First-principles data

| compound | symmetry | theory | theoretical bandgap energy [eV] |
|---|---|---|---|
| Sr2V3O9 | Cc | HSE06 | 3.11 |
| Li3LaSe3 | R-3 | HSE06 | 3.43 |
| inverse perovskite Ba3PbO | Pm-3m | HSE06 | 0.00 |
| Li4Sr2CaSb4 | Immm | r²SCAN | 0.00 |